orthorhombic NiGe, (010) facet, 3.5 Å film by PBEsol => density of states within about 0.4 eV of the Fermi level 0.681 states/eV per atom
MnP-type PtSi, neutral missing Pt atom, 32-atom cell, Pt-rich by r2SCAN (remark: doubtful: it includes the strain energy of another functional's geometry) => defect formation energy 1.7 eV